First-principles data

vdW-DF3-opt1 run on tiemannite (mercury selenide) finished: energy relative to the P63/mmc phase = -105.4 meV atom⁻¹
HSE06 hybrid DFT run on CaHgGe [Pnma] (remark: doubtful: it includes the strain energy of another functional's geometry) finished: energy relative to the P63/mmc phase = 0.14 meV atom⁻¹
r2SCAN meta-GGA run on bcc palladium (remark: doubtful) finished: energy relative to the P63/mmc phase = 27.51 meV atom⁻¹
RPA@r2SCAN run on hexagonal calcium hydride, started as Cmcm finished: energy relative to the P63/mmc phase = 0.00 meV atom⁻¹
SevenNet-0 (machine-learned potential) run on B1-MoN [Fm-3m] finished: energy relative to the P63/mmc phase = 237.6 meV atom⁻¹
MACE-MPA-0 (machine-learned potential) run on LiO [Fm-3m] finished: energy relative to the P63/mmc phase = 360.2 meV atom⁻¹
PET-OMat-S (machine-learned potential) run on BaSn [Cmcm] finished: energy relative to the P63/mmc phase = -177.3 meV atom⁻¹
WC run on WRh3 [Pm-3m] (remark: doubtful: it includes the strain energy of another functional's geometry) finished: energy relative to the P63/mmc phase = 56.77 meV atom⁻¹
r2SCAN50 run on nitrogen [P42/mnm] (remark: doubtful: it includes the strain energy of another functional's geometry) finished: energy relative to the P63/mmc phase = -5.34 meV atom⁻¹
HSE12 run on Mn3Sn [Fm-3m] (remark: not the ground state; doubtful: it includes the strain energy of another functional's geometry) finished: energy relative to the P63/mmc phase = 154.3 meV atom⁻¹
DFT-LDA run on Pt2Sn3 [P21/m] (remark: doubtful: it includes the strain energy of another functional's geometry) finished: energy relative to the P63/mmc phase = 84.21 meV atom⁻¹